Computed values

Calculations on Ba$_{2}$SrSb$_{2}$ in P2$_{1}$/c with r2SCAN+rVV10 yield a mean Bader charge (Ba) of 1.30 e, a mean Bader charge (Sr) of 1.32 e and a mean Bader charge (Sb) of -1.96 e.